Simulation summary

Formula & Case & Functional & Remark & Result \\
\hline
dehydrated a-SiO$_2$ surface carrying free OH groups (1.4 per nm²) alongside strained, exposed Si atoms & surface Si atom (bonded to 4 O, and to N of the adsorbate; 1.5 Å below the adsorbate-free surface's top heavy atom) beside intact adsorbed NH3, coverage 0.69 per nm² & HSE06 ΔSCF on r2SCAN+rVV10 geometries & its lab check passed, but had no case like this; one small patch, and a learned potential made the glass; the surface is metastable, as it has a lower form & Si 2p3/2 XPS peak position on a binding-energy scale zeroed at the adsorbate-free surface's vacuum level and calibrated with one measured line 109.51 eV; Si 2p3/2 binding energy shift relative to the substrate peak 0.66 eV \\
clean (100) surface of silicon with p(2×2) ordering of buckled dimers & surface Si atom (bonded to 3 Si, and to O of the adsorbate; 0.4 Å below the adsorbate-free surface's top heavy atom) beside intact adsorbed W(CO)6, coverage 0.85 per nm² & r2SCAN ΔSCF on r2SCAN+rVV10 geometries & its lab check passed, but had no case like this; at best metastable, as a reacted form is lower & Si 2p3/2 XPS peak position on a binding-energy scale zeroed at the adsorbate-free surface's vacuum level and calibrated with one measured line 105.31 eV; Si 2p3/2 binding energy shift relative to the substrate peak 1.06 eV; ΔBE_initial(Si 2p3/2) vs. substrate peak 0.99 eV; relaxation contribution to the Si 2p3/2 chemical shift with respect to the substrate peak 0.07 eV \\